DFT results

At the DFT-r2SCAN level, GdTaO4 (No. 88) shows an E_form of -3.5 eV atom⁻¹.
At the DFT-r2SCAN level, W15Pd3In2 (No. 123) shows an E_form of 0.0 eV atom⁻¹.
According to r2SCAN+U, BaMn2O3 (No. 71) has an E_form of -2.3 eV atom⁻¹.
According to r2SCAN+rVV10, CuPuO2(OH)4·2H2O (P1) has an E_form of -1.4 eV atom⁻¹.
At the r2SCAN+rVV10 level, Bi3InSe6 (No. 160) shows an E_form of -0.5 eV atom⁻¹.
According to DFT-r2SCAN, MgMn3Ni4 (No. 229) has an E_form of -0.2 eV atom⁻¹.
According to r2SCAN+rVV10, ZnGe5As2 (No. 122) (nonmagnetic calculation) has an E_form of -0.1 eV atom⁻¹.
According to DFT-PBE, VMoN2 (No. 194) has an E_form of -0.8 eV atom⁻¹.